Within r2SCAN on HSE06 geometries, a Mg(Al)-N(O) pair in theta-aluminium oxide (charge +1, spin 1/2, on the O site with 3 Al at a mean 1.83 Å and the Al site with 6 O at a mean 1.93 Å, about C1 symmetry, nucleus: Mg with 5 O at 1.94 to 2.08 Å, part of the defect, 2.75 Å from the atom with the most spin) is found to have a quadrupole coupling eQVzz/h of ²⁵Mg of 15.2 MHz and a net spin on the atom (in its Voronoi cell) of 0.008 electrons.
Within HSE06 ΔSCF on r2SCAN+rVV10 geometries, an N atom (in C9H16HfN2; bonded to 2 C and Hf, and to Hf of the surface; N-C 1.38 to 1.47 Å, N-Hf 2.30 Å, N-surface Hf 2.37 Å) of the adsorbed product of the step O-Hf(C5H5)(NMe2)2* + O → O-Hf(C5H5)(NMe2)(NMeCH2)* + OH (earlier: HfCp(NMe2)3 binds at O-H and loses NMe2 as HNMe2) on hydroxylated m-HfO₂(1̄11) slab with 2.3 singly coordinated and 2.3 bridge-bonded OH groups per nm² of surface (areal coverage of 0.76 per square nanometer) (remark: its lab check passed, but had no case like this; the product may have lower forms) is found to have a core-level N 1s binding energy (from the vacuum level of the adsorbate-free surface, calibrated to one measured line) of 403.66 eV.
Within hybrid DFT (HSE06), an O(As)-Se(As) pair in zinc-blende gallium(III) arsenide in F4̄3m, no. 216 (charge +1, spin 1/2, about Cs symmetry, nucleus: As with 4 Ga at 2.45 to 2.46 Å, 6.22 Å from the atom with the most spin, mean of 2 alike) (remark: this charge is never the stable one; the isotropic part lacks core polarization; in a test radical the isotropic part was over 25% off the all-electron value) is found to have an isotropic ⁷⁵As hyperfine coupling a of 42.6 MHz and an axial ⁷⁵As hyperfine coupling b (A∥ = a + 2b) of 6.23 MHz.
Ge(Zn) in zinc-blende ZnSe in F4̄3m, no. 216 (charge 0, atom: Se with 3 Zn at 2.44 Å and 1 Ge at 2.67 Å, 2.7 Å from the defect) was studied in r2SCAN ΔSCF (remark: such values missed their lab check, which had only other elements), where its core-level Se 3d binding-energy shift (relative to the perfect crystal) equals -0.33 eV, its initial-state part of the Se 3d shift (relative to the perfect crystal) equals -0.12 eV and its final-state (screening) part of the Se 3d shift (relative to the perfect crystal) equals -0.21 eV.